DFT results

formula  case  method  remark  Si 2p3/2 binding energy (referenced to the vacuum level of the adsorbate-free surface, calibrated to one measured line) [eV]  Si 2p3/2 chemical shift referenced to the substrate's own Si 2p3/2 line [eV]
clean Si(100)-p(2×2) with buckled dimers  surface Si atom (bonded to 3 Si, and to O of the adsorbate; 0.3 Å below the adsorbate-free surface's top heavy atom) beside reacted SOCl2 (split into OS (on Si) and 2 × Cl (on Si)), coverage 0.85 per nm²  HSE06 ΔSCF on r²SCAN+rVV10 geometries  its lab check passed, but had no case like this; other products may be lower  105.17  0.88